First-principles data

compound & symmetry & functional & remark & mean distance between the gold site and the 6 closest atoms [Å] \\
\hline
AuGaSe$_{2}$O$_{8}$ & C2/m & r²SCAN & doubtful: two programs disagree under PBEsol & 2.728 \\